First-principles data

## Nb$_{5}$Ta$_{3}$C$_{4}$ (space group P3m1)
r²SCAN+rVV10+SOC results
N(E) within ~0.4 eV of E$_{F}$: 0.318 states/eV per atom

## BiLa$_{2}$O$_{5}$ (space group C2), neutral O interstitial, 32-atom cell
r²SCAN results
calculated largest energy gap near the Fermi level: 1.569 eV
calculated energy separation between the highest filled and lowest empty states: 1.569 eV

## Ge$_{3}$Si$_{3}$N$_{8}$ (space group P$\bar{6}$)
LAK results
calculated largest energy gap near the Fermi level: 4.132 eV
calculated energy separation between the highest filled and lowest empty states: 4.132 eV

## Pt$_{9}$MnSc$_{2}$ (space group P4/mmm), neutral O interstitial, 24-atom cell
r²SCAN results
N(E) within ~0.4 eV of E$_{F}$: 0.615 states/eV per atom
degree of spin polarisation around E$_{F}$: 7.64 %
net spin magnetic moment per cell: 9.376 μB
maximum local spin moment: 4.055 μB

## AlAu$_{5}$ (space group P$\bar{6}$2m), neutral H interstitial, 36-atom cell
LDA results
N(E) within ~0.4 eV of E$_{F}$: 0.279 states/eV per atom

## Cd$_{4}$Se$_{3}$Te (space group P3m1), neutral Cd antisite on the Te site (site 1 of 2), 48-atom cell
r²SCAN+D3(BJ)-ATM results
remark: doubtful: the moment doesn't fit the electron count, so bands are partly filled on this k-mesh
net spin magnetic moment per cell: 1.556 μB
maximum local spin moment: 0.170 μB

## AlTi$_{3}$N$_{2}$ MAX phase, Mn at the Ti position (6-fold site), 1 in 24
GGA-PBEsol results
substitution energy E$_{sub}$: 3.67 eV

## InNbTi$_{2}$ (space group Fm$\bar{3}$m), Pb at the In position, 1 in 8
r²SCAN results
substitution energy E$_{sub}$: 0.28 eV